Simulation summary

cubic Pd3In (Pm-3m), Ru_In defect, 1 in 8 by HISS (remark: doubtful) => total spin moment m_s of the cell 3.281 μ_B
trigonal IrSn (P-3m1) by MS-PBEl => DOS within ~0.4 eV of E_F 0.425 states/eV per atom
2H-WTe2 (P6_3/mmc), Y_W defect, 1 in 8 by r2SCAN+rVV10 => lattice parameter a 3.602 angstrom, cell length c 14.21 angstrom, mean distance between the dopant and its 6 nearest neighbours 2.918 angstrom, relative change in volume per atom 3.637 %
trigonal ScAu2AgGa2(11-20) (P-3m1), 4.4 Å film by DFT-r2SCAN => surface energy γ 1.02 J m-2
MoPAs (C2/m), Te substituting for P, 1 in 12 by DFT-r2SCAN => DOS within ~0.4 eV of E_F 0.316 states/eV per atom
monoclinic TaSi7C8 (Cm), Ta_Si× defect (site 7 of 7), 32-atom cell, from the pure elements by DFT-PBEsol => defect formation enthalpy ΔH_f 2.81 eV
orthorhombic NbVO5 (Pnma), C_O defect (site 3 of 4), 1 in 20 by DFT-HSE06 => ΔE_sub 7.80 eV
HfTiSi2O8 (Imm2) by BEEF-vdW => ΔH_f -2.84 eV/atom
Ca2Fe2P2CN (Imma) by PET-OMat-S (machine-learned potential) => cell volume per atom 14.0 Å3/atom
rhombohedral Cd4ZnS4Te(11-20) (R3m), 8.3 Å film by DFT-HSE06 => theoretical band-gap energy 2.27 eV
monoclinic MgBi2 (C2/m) by DFT-PBEsol => shortest nearest-neighbor distance 3.034 angstrom
rhombohedral LaYO3 (R-3) by DFT-HSE06 => C44 51.10 GPa, Poisson's ratio (Hill) 0.321, polycrystalline longitudinal sound velocity 5.855 km/s, S-wave velocity of the polycrystalline material 3.004 km/s, Debye temperature from elastic constants 397.8 K
rhombohedral Sn2Ge4Te7 (R-3m), In_Ge defect (site 2 of 2), 1 in 16 by MACE-MPA-0 (machine-learned potential) (remark: doubtful: it includes the strain energy of another functional's geometry) => ΔE_sub -0.40 eV
monoclinic Mg2SiGeO6 (Cm) by DFT-PBEsol (remark: doubtful) => static dielectric constant κ 9.9
monoclinic InGa3AlSb5(0 1 0) (Cm), 6.6 Å film by GAM (remark: doubtful: it includes the strain energy of another functional's geometry) => surface energy γ 0.39 J m-2
orthorhombic WMoGeSi3(0 1 0) (Cmcm), 7.9 Å film by DFT-r2SCAN => surface energy γ 2.17 J m-2
TiGeN2O (Cc) by DFT-PBEsol => S-wave velocity of the polycrystalline material 3.276 km/s, Debye temperature from elastic constants 437.7 K
Li5CaZn5Sn (Cm) by rVV10 (remark: doubtful: it includes the strain energy of another functional's geometry) => mixing enthalpy with respect to Immm Ca6Zn5Sn and Immm Li6Zn5Sn 34.22 meV per atom
Ta4Nb3C7 (R-3m), Ti substituting for Ta (site 1 of 2), 25% Ti by r2SCAN+SOC => DOS within ~0.4 eV of E_F 0.321 states/eV per atom
hexagonal SrPdAu4 (P-6m2), V_Au× defect (6-fold site), 36-atom cell, from the pure elements by DFT-HSE06 (remark: doubtful: it includes the strain energy of another functional's geometry) => defect formation enthalpy ΔH_f 0.67 eV
Cs2IrF6 (Fm-3m), neutral F interstitial, 36-atom cell by DFT-r2SCAN => DOS within ~0.4 eV of E_F 0.384 states/eV per atom, electron spin polarization in an energy window around E_F -75.20 %, total spin moment m_s of the cell 5 μ_B, maximum spin magnetic moment on a single atom 0.692 μ_B
monoclinic CdAl4As2P2S (Pm) by DFT-r2SCAN => cell volume per atom 22.2 Å3/atom
tetragonal Nb2TiMoC4(1 0 0) (I-4m2), 8.8 Å film by PET-MAD-S 1.6 (machine-learned potential) => surface energy γ 1.37 J m-2
cubic YScPt2(1 1 0) (Fm-3m), 9.5 Å film by optB88-vdW => work function Φ 3.51 eV
kutnohorite CaMnC2O6 by DD-RSH-CAM => theoretical largest spacing between adjacent energy levels near the Fermi level 8.499 eV, theoretical electronic gap between occupied and empty levels 8.499 eV, maximum spin magnetic moment on a single atom 4.702 μ_B
Li3PS4 (Pmn21), Sb substituting for S (site 1 of 3), 1 in 16 by mTASK => total spin moment m_s of the cell 0.997 μ_B, maximum spin magnetic moment on a single atom 0.376 μ_B
orthorhombic Ga2Al2PSb2As (Pmm2) by DFT-PBEsol => cell volume per atom 25.0 Å3/atom
orthorhombic BaMgSi (Pnma), Mg_Ba× defect, 24-atom cell, from the pure elements by DFT-HSE06 (remark: doubtful: it includes the strain energy of another functional's geometry) => defect formation enthalpy ΔH_f 1.40 eV
monoclinic HfSnS4 (C2/m), S_i× defect, 36-atom cell by r2SCAN+D3(BJ) => largest atomic shift in the host crystal 1.067 angstrom
monoclinic Pd4AuSn(1 0 0) (C2/m), 12.5 Å film by DFT (LDA) => DOS within ~0.2 eV of E_F 0.441 states/eV per atom
monoclinic Sn5HgSe6 (C2/m), V_Sn× defect (site 3 of 3), 36-atom cell, from the pure elements by r2SCAN+SOC (remark: doubtful: it includes the strain energy of another functional's geometry) => defect formation enthalpy ΔH_f 0.20 eV
tetragonal Ti2NbGe2(1 0 0) (P4/mbm), 13.6 Å film by DFT-HSE06 => theoretical band-gap energy 0.00 eV